Calculated properties

Nb3Si2 in P4/mbm, r2SCAN structure / HSE06 hybrid DFT / ρλ along the a axis at constant λ: 11.6 ×10⁻¹⁶ Ω m² / c-axis ρ₀λ figure of merit in the constant-mean-free-path approximation: 20.4 ×10⁻¹⁶ Ω m² / resistivity-mean free path product ρλ in the constant-λ approximation (from the orientationally averaged conductivity): 13.5 ×10⁻¹⁶ Ω m²